Calculated properties

monoclinic Zr3W3N4 (space group C2), neutral Zr-on-W antisite defect (ZrW) (site 2 of 2), 30-atom supercell by LDA -> average DOS within approximately ±0.4 eV of the Fermi level 0.405 states/eV per atom
rhombohedral Sc8AlIn3Se4 (space group R-3m) by PBEsol -> heat of formation -1.0 eV/atom
rhombohedral Ga3Al2N3P2 (space group R3m) by PBEsol -> heat of formation -0.4 eV/atom
HfZrMo, (100) film, about 8 Å thick, with Sc for the outermost Zr by PBEsol -> theoretical bandgap energy 0.0 eV
rhombohedral InGa3N2As2 (space group R3m) by PET-MAD-S 1.6 (machine-learned potential) -> lowest q = 0 optical phonon frequency ν_opt (minus sign if imaginary) 42.17 1/cm
monoclinic Ge2STe (010) surface (space group P21/m), film thickness 4.0 Å by SevenNet-l3i5 (machine-learned potential) -> surface energy σ 0.1 J/m2
monoclinic Cs2BaThS4 (space group P2/m), neutral Ba monovacancy (VBa), 32-atom supercell by r2SCAN+D4 -> net spin magnetic moment per cell 1.999 μ_B, largest local spin magnetic moment μ_spin 0.266 μ_B
tetragonal Cu2ZrF8 (101) surface (space group I422), film thickness 14.1 Å by HSE06 -> largest local spin magnetic moment μ_spin 0.841 μ_B
wurtsalt ZnZrN2 (space group P3m1), Si substituting for N (6-fold site), 1 in 18 by AM05 (remark: doubtful: it includes the strain energy of another functional's geometry) -> energy of substitution 4.3 eV
monoclinic HgZn2Te3 (space group Cc) by r2SCAN+SOC -> electron effective mass 0.06 mₑ
monoclinic Ti2CoCu3Al2 (space group Pm), Zn substitutional on Al (ZnAl) (5-fold site), 1/8 substitution by r2SCAN -> energy of substitution 0.6 eV
Ni6Cu2SnPb11 (space group Pm) by HSE06 -> volume per atom 21 Å³/atom
ScHfNi (space group Pnma) by HSE06 (remark: doubtful: it includes the strain energy of another functional's geometry) -> heat of formation -0.4 eV/atom
cubic TiFe3C (space group Pm-3m), W substitutional on Ti (WTi), 1/8 substitution by PET-OMat-S (machine-learned potential) -> energy of substitution 1.3 eV
Ta3Au2 (space group I4/mmm) by WC (remark: doubtful: it includes the strain energy of another functional's geometry) -> heat of formation -0.2 eV/atom
monoclinic BaRuCoO5 (space group C2/c), neutral Ba monovacancy (VBa), 32-atom supercell by PBEsol (remark: doubtful: the moment doesn't fit the electron count, so bands are partly filled on this k-mesh) -> average DOS within approximately ±0.4 eV of the Fermi level 0.538 states/eV per atom, degree of spin polarisation around EF -22.52 %, net spin magnetic moment per cell 8.412 μ_B, largest local spin magnetic moment μ_spin 2.229 μ_B
tetragonal NbMoSn4 (space group I4/mcm), Al substitutional on Sn (AlSn), 6.25% Al-doped by PBEsol -> average DOS within approximately ±0.4 eV of the Fermi level 0.601 states/eV per atom
La2AuGe, (110)-oriented slab, film thickness ~10 Å, plane indexed on the ordered lattice by PBEsol -> average DOS within approximately ±0.2 eV of the Fermi level 0.879 states/eV per atom
orthorhombic Y5AgZn2 (space group Fmmm), Al substitutional on Zn (AlZn), 1/8 substitution by r2SCAN+SOC -> energy of substitution -0.2 eV
trigonal Mo2V2S7Te (space group P3m1), neutral Te-on-S antisite defect (Te(S)) (site 6 of 7), 36-atom supercell, referenced to the pure elements by r2SCAN+D3(BJ) -> defect formation energy 1.1 eV
hexagonal Hf6MnAsP (space group P-6) by LDA (remark: doubtful: it includes the strain energy of another functional's geometry) -> enthalpy of mixing ΔH_mix from the P-62m end members Hf6MnAs2 and Hf6MnP2 -1.078 meV per atom
monoclinic Mg15Rh3Cu2Hg (space group C2/m) by PBEsol -> average DOS within approximately ±0.4 eV of the Fermi level 0.424 states/eV per atom, enthalpy of mixing ΔH_mix from the P4/mmm end members Mg5RhCu and Mg5RhHg 2.022 meV per atom
monoclinic Nb3WSe8 (space group Cm), freestanding sheet, 2-layer slab by HISS -> average DOS within approximately ±0.2 eV of the Fermi level 0.338 states/eV per atom
monoclinic V3PtN (space group C2/m) by r2SCAN+SOC -> average DOS within approximately ±0.2 eV of the Fermi level 0.806 states/eV per atom
B1 ZnO, Rh substitutional on Zn (RhZn), 1/16 substitution by PBEsol -> energy of substitution 3.3 eV
monoclinic In3AlAs2Sb2 (space group Cm), Ge substitutional on Sb (GeSb) (site 1 of 4), 1/8 substitution by PBEsol -> energy of substitution 0.7 eV
orthorhombic Cd2Hg2STe3 (space group Pmm2), As substitutional on Te (AsTe) (site 1 of 3), 1/12 substitution by HSE06 -> theoretical width of the largest electronic gap close to EF 0.470 eV, theoretical occupied-unoccupied gap 0.000 eV
rhombohedral SrMg2YAu4 (space group R-3m), neutral Au-on-Mg antisite defect (AuMg), 32-atom supercell by OFR2 -> average DOS within approximately ±0.4 eV of the Fermi level 0.482 states/eV per atom
WPt5 (space group R32), (10-10) surface, 4.2 Å film by PBEsol -> surface energy σ 2.4 J/m2
rhombohedral Cs3Rb2AuBi2 (space group R-3m) by PET-OMat-S (machine-learned potential) -> G_Hill 3.72 GPa, VRH Young's modulus 10.05 GPa, elastic stiffness coefficient c11 20.17 GPa, elastic stiffness coefficient c12 10.03 GPa, elastic stiffness coefficient c13 3.83 GPa, elastic stiffness coefficient c33 25.51 GPa
monoclinic Cd4ZnS3Se2 (010) surface (space group Cm), film thickness 8.2 Å by vdW-DF-cx (remark: doubtful: it includes the strain energy of another functional's geometry) -> surface energy σ 0.5 J/m2
tetragonal Pd4Cu (space group I4/mmm), Ag substitutional on Cu (AgCu), 1/5 substitution by HSE06 -> energy of substitution 0.4 eV